First-principles data

Formula & Symmetry & Case & Theory & Remark & Result \\
\hline
4H-SiC & P63mc & Mg dopant on a Si site next to antisite Si on the C sublattice, on the quasi-cubic site of C and the quasi-cubic site of Si, net spin 1 μB at charge -1 and 0 μB at charge -2 & DD-r2SCAN + one-dimensional multiphonon theory with HSE06 coupling & the pair isn't bound at some charges; depends on where the coupling is taken; such values missed their lab check badly, and real capture can be far faster & direct multiphonon-emission cross section for conduction-band electron capture at 300 K, q = -1 1.8e-20 cm² \\
lone Rh adatom at a square-microfaceted A step on Re(0001) & - & - & RPBE & the same calculation in r2SCAN+rVV10 missed its lab check on barriers & hopping activation energy on the upper side of the step, on the terrace 0.509 eV; step-edge diffusion barrier (hopping along the step's foot) 1.063 eV; energy barrier for an adatom at the upper step edge to hop down to the lower terrace 0.761 eV; Schwoebel barrier for hopping over the step edge (descent saddle less terrace saddle) 0.076 eV; Eex for descent of the step (from the upper edge) 0.866 eV; Ehrlich–Schwoebel barrier for exchange (step-descent saddle energy minus terrace saddle energy) 0.180 eV \\
IrCl(CO)3 on Al-precovered Ir(111) (11.6 Al/nm²) & - & in-plane cell area 1.03 nm² & rev-vdW-DF2 & the surface itself rearranges; an adsorbed state may be short-lived; it may split as it lands; the search may have missed a lower arrangement of the layer & smallest bond length between Ir of the adsorbate and Al of the surface 2.55 Å; smallest bond length between Cl of the adsorbate and Al of the surface 2.25 Å; longest iridium-carbon bond length in the adsorbate 1.94 Å; longest carbon-oxygen bond length in the adsorbate 1.16 Å; Ir–Cl bond length in the adsorbate 2.52 Å \\
beta-Si3N4 & - & Ag dopant on a Si site, charge -1, spin 1, about Cs symmetry, nucleus: N with 2 Si at 1.67 to 1.68 Å and 1 Ag at 2.08 Å, 2.08 Å from the atom with the most spin & HSE06 hybrid DFT & - & smallest-magnitude principal value of the ¹⁴N hyperfine tensor 12.2 MHz; ¹⁴N principal hyperfine coupling constant (middle by magnitude) 12.4 MHz; largest-magnitude principal value of the ¹⁴N hyperfine tensor 42.8 MHz; core-polarization contribution to the ¹⁴N isotropic hyperfine coupling constant -9.94 MHz \\
free-standing La2O3 (10-10) thin film of 4 cation layers (hexagonal, P-3m1) & - & Miller indices referred to a 3.9 × 3.9 × 6.1 Å cell, 2×1 surface cell, 2 HF adsorbed per 48 Å² cell on each surface & HSE06 on r2SCAN+rVV10 geometries & not checked against measurements; sensitive to the arrangement of H; the k-mesh can miss a band edge & E_vac − E_CBM(bulk) averaged over both faces 1.29 eV \\
wurtzite AlN with As on 2.08% of the anion sites & - & stress-free, Al48N47As cell & r2SCAN+rVV10 & - & mean Z*⊥(Al), perpendicular to c 2.54 e; mean Born effective charge of aluminum parallel to the c axis 2.70 e; mean Z*⊥(N), perpendicular to c -2.56 e; mean Born effective charge of nitrogen parallel to the c axis -2.72 e; mean Z*⊥(As), perpendicular to c -1.50 e; mean Born effective charge of arsenic parallel to the c axis -1.84 e \\
wurtzite AlN & P63mc & B dopant on an Al site next to an O dopant on a N site, net charge 0, electron spin 1/2, roughly Cs local symmetry & DD-PBE0 on HSE06 geometries & - & summed spin population Σρ(Al) 0.26 electrons; summed spin population Σρ(B) 0.49 electrons; summed spin population Σρ(N) 0.25 electrons; summed spin population Σρ(O) 0.00 electrons \\
Ga2O3 with an amorphous structure & - & O atom (bonded to 3 Ga; 3.63 Å from the defect) at an O vacancy holding two H (charge +2; as one H on metal and a hydroxyl; the missing O was bonded to 3 Ga; nearest metals Ga at 1.9 Å, Ga at 2.3 Å, Ga at 2.5 Å, Ga at 2.7 Å and Ga at 2.9 Å) & LAK on r2SCAN geometries & such values missed their lab check; a learned potential made the glass & ¹⁷O quadrupole coupling C_Q (eQV_zz/h) 5.44 MHz \\